DFT results

α-quartz SiO$_2$(0001) with a geminal silanol density of 9.7 nm⁻², etch step (*O)2SiF(OH) + HF(g) + NH3(g) → (*O)2SiF2 + H2O(g) + NH3(g) (HF replacing OH, with NH3 as the proton's relay), supercell cross-section 1.44 nm² | transition-state theory on HSE06-D3(BJ)//r2SCAN+rVV10 with a ωB97M-V cluster correction (remark: r2SCAN+rVV10 missed its lab check on barriers; a higher saddle may lie on the way; a lower adsorbed state, with the proton already passed, may exist; a proton is already shared or passed in the adsorbed state; the products lie above the transition state; the saddle covers only a later part of the step; the saddle may be that of another motion) | log₁₀ of the surface reaction rate constant k (s⁻¹) from the adsorbed state at 25 °C: 4.9 | log₁₀ of the surface reaction rate constant k (s⁻¹) from the adsorbed state at 250 °C: 8.9 | log₁₀ of the surface reaction rate constant k (s⁻¹) from the adsorbed state at 600 °C: 11.1
reaction TaH* → Ta* + H* on N-terminated ε-TaN(10-11) | rev-vdW-DF2 (remark: this method missed its lab check) | activation barrier relative to the adsorbed reactant: 0.66 eV
near-interfacial C_i defect in the SiO$_2$-on-4H-SiC(1-100) structure, 0.1 Å into the amorphous SiO2 from interface 1, bonded to 1 C + 1 O + 1 Si at charge +2, bonded to 1 C + 3 Si at charge -2 | TASK (remark: one site in one model; a metastable level in HSE06; the same calculation in HSE06 missed its lab check) | E(+2/+1) − E$_V$ in terms of the 4H-SiC valence band edge: 0.14 eV
amorphous Al$_2$O$_3$ on an amorphous InGaZnO$_4$ substrate, model's 2 O atoms bonded to one Al, one In and one Zn in the amorphous InGaZnO4 in a stack | PBEsol on HSE06 geometries (remark: atoms' shifts narrowly missed their lab check; one small model of the interface) | average initial-state O 1s core-level shift relative to the mean binding energy inside the amorphous InGaZnO$_4$: -0.52 eV | lowest initial-state O 1s BE shift with respect to the average line position inside the a-InGaZnO$_4$: -1.09 eV | maximum initial-state O 1s core-level shift relative to the mean line inside the amorphous InGaZnO$_4$: 0.05 eV